Q: What does r2SCAN give for tetragonal Al2Ga2Lu [#139] (-1% biaxial strain in the (001) plane)?
A: The a is 4.018 Å, the mass per unit volume is 6.758 g/cm3, the average distance from each atom to its closest neighbor is 2.607 Å, the shortest Ga–neighbor distance in the first coordination shell is 2.407 Å, the longest Ga bond length in the first coordination shell is 2.568 Å and the lattice strain Δd/d0 of the (001) planes is 0.860 %.

Task: estimate the PET-OMAD-S (machine-learned potential) result for Si4CSn2Ge [P1] (remark: doubtful: it relaxed to a cell whose proportions differ from the given one's by over 8%).
Answer: incompressibility 61 GPa